WPS5 (C2/c); MS-PBEl; mean density of states in a window of roughly ±0.4 eV centred on E<sub>F</sub>: 0.338 states/eV per atom
In2Au4SbBi (Cmme); rMS-RPBEl (remark: doubtful); mean density of states in a window of roughly ±0.4 eV centred on E<sub>F</sub>: 0.411 states/eV per atom
Ti<sub>5</sub>W<sub>3</sub>CN<sub>3</sub> (Imm2), under 8 GPa; MGGAC; mean density of states in a window of roughly ±0.4 eV centred on E<sub>F</sub>: 0.562 states/eV per atom
AgCu<sub>2</sub>O<sub>4</sub> (P2/m); DFT-PBEsol; mean density of states in a window of roughly ±0.4 eV centred on E<sub>F</sub>: 0.426 states/eV per atom; energy measured from that of the P-1 ordering with an unlike-pair fraction of 67%: 28.07 meV atom⁻¹
Mg<sub>3</sub>Sn<sub>3</sub>Se<sub>4</sub>Te<sub>2</sub> (C2/m); DFT-HSE06; mean density of states in a window of roughly ±0.4 eV centred on E<sub>F</sub>: 0.045 states/eV per atom
Ti<sub>4</sub>CoNiAl<sub>5</sub> (Pm), under biaxial strain of -3% in the (010) plane, other dimensions fixed; DFT-PBEsol; mean density of states in a window of roughly ±0.4 eV centred on E<sub>F</sub>: 0.580 states/eV per atom; strain energy E<sub>s</sub>: 28.50 meV atom⁻¹; average of the two in-plane principal stresses (tension taken as positive): -10.82 GPa
Pb<sub>5</sub>Se<sub>5</sub>S (C2/m); DFT-PBEsol; mean density of states in a window of roughly ±0.4 eV centred on E<sub>F</sub>: 0.539 states/eV per atom
HfW2VO8 (C222); DFT-PBEsol; mean density of states in a window of roughly ±0.4 eV centred on E<sub>F</sub>: 0.270 states/eV per atom
ZrNbC (P-3m1); r2SCAN-L; mean density of states in a window of roughly ±0.4 eV centred on E<sub>F</sub>: 0.708 states/eV per atom
Sn6Ge7Pb3 (Pm), at 2 GPa; DFT-HSE06; mean density of states in a window of roughly ±0.4 eV centred on E<sub>F</sub>: 0.116 states/eV per atom
Ta<sub>4</sub>RuCo<sub>7</sub> (P2/m), +2.4% biaxial strain parallel to (001); DFT-r2SCAN; mean density of states in a window of roughly ±0.4 eV centred on E<sub>F</sub>: 1.021 states/eV per atom; spin polarization P close to the Fermi level: -6.04 %; largest atomic spin magnetic moment: 1.591 μ_B
ZrTi<sub>5</sub>S<sub>8</sub> (Cmmm), +3% [001] uniaxial strain, lateral dimensions fixed; DFT-r2SCAN; mean density of states in a window of roughly ±0.4 eV centred on E<sub>F</sub>: 0.758 states/eV per atom; axial stress under uniaxial loading (tensile positive): 5.802 GPa
W<sub>2</sub>Mo<sub>2</sub>CrC<sub>5</sub> (Pm), Amm2 ordering, 0% unlike pairs; DFT-PBEsol; mean density of states in a window of roughly ±0.4 eV centred on E<sub>F</sub>: 0.230 states/eV per atom; energy measured from that of the Amm2 ordering with an unlike-pair fraction of 25%: 0.805 meV atom⁻¹
FeNbF6 (Fm-3m), spins alternating (311) planes; DFT-r2SCAN; mean density of states in a window of roughly ±0.4 eV centred on E<sub>F</sub>: 0.796 states/eV per atom; largest atomic spin magnetic moment: 3.632 μ_B
Lu<sub>2</sub>Pd<sub>5</sub>B<sub>4</sub> (Fmmm); HSEsol+SOC; mean density of states in a window of roughly ±0.4 eV centred on E<sub>F</sub>: 0.373 states/eV per atom
Hf<sub>4</sub>Zr<sub>4</sub>Mo<sub>3</sub>WIr<sub>4</sub> (P-43m), +1.5% biaxial strain parallel to (001); r2SCAN+SOC; mean density of states in a window of roughly ±0.4 eV centred on E<sub>F</sub>: 0.769 states/eV per atom; strain energy E<sub>s</sub>: 8.985 meV atom⁻¹; average of the two in-plane principal stresses (tension taken as positive): 5.322 GPa
Nb<sub>4</sub>AlC<sub>3</sub> MAX phase; DFT-r2SCAN; mean density of states in a window of roughly ±0.4 eV centred on E<sub>F</sub>: 0.312 states/eV per atom
Au<sub>9</sub>InSn<sub>2</sub> (P-6m2), +1.5% biaxial strain parallel to (0001); DFT (LDA); mean density of states in a window of roughly ±0.4 eV centred on E<sub>F</sub>: 0.347 states/eV per atom
ZrTiVN4 (Cmc21); DFT (LDA); mean density of states in a window of roughly ±0.4 eV centred on E<sub>F</sub>: 0.325 states/eV per atom
La5Cd2Sn (I4/mcm), -3.6% biaxial strain in the (001) plane, other dimensions held; HSE12s; mean density of states in a window of roughly ±0.4 eV centred on E<sub>F</sub>: 1.055 states/eV per atom; strain energy E<sub>s</sub>: 26.62 meV atom⁻¹; average of the two in-plane principal stresses (tension taken as positive): -3.837 GPa
ZnS<sub>2</sub>C<sub>2</sub>Se<sub>6</sub>F<sub>6</sub> (R-3); rev-vdW-DF2; mean density of states in a window of roughly ±0.4 eV centred on E<sub>F</sub>: 0.126 states/eV per atom
Y<sub>4</sub>GeBiSe<sub>2</sub> (Imma), -3% biaxial strain parallel to (001); DFT-r2SCAN; mean density of states in a window of roughly ±0.4 eV centred on E<sub>F</sub>: 0.259 states/eV per atom; strain energy E<sub>s</sub>: 29.70 meV atom⁻¹; average of the two in-plane principal stresses (tension taken as positive): -6.411 GPa
HfZr<sub>2</sub>VN<sub>4</sub> (Cm), -1.5% [100] uniaxial strain; DFT-HSE06; mean density of states in a window of roughly ±0.4 eV centred on E<sub>F</sub>: 0.190 states/eV per atom; largest atomic spin magnetic moment: 1.857 μ_B
VNiSi (Pnma), +2.4% [001] uniaxial strain, lateral dimensions fixed; DFT-r2SCAN; mean density of states in a window of roughly ±0.4 eV centred on E<sub>F</sub>: 0.735 states/eV per atom; strain energy E<sub>s</sub>: 7.010 meV atom⁻¹; axial stress under uniaxial loading (tensile positive): 7.697 GPa